* CuPt-type Ga0.5In0.5As, Vac_In[0], pure-element reservoirs, 28-atom supercell: r2SCAN ΔE_f 3.47 eV
* HfZrAlN3 [No. 5]: PBEsol average volume per atom 10.7 Å³ per atom